DFT results

When PbSn₃Se₂S₂ (Cmmm, orthorhombic) is calculated with PET-OMat-S (machine-learned potential) (remark: doubtful: the cell and its end members may not have kept one structure), the energy of mixing ΔE_mix (reference states: PbSn₃Se₄ and PbSn₃S₄, both in space group Cmmm) is 17.55 meV per atom.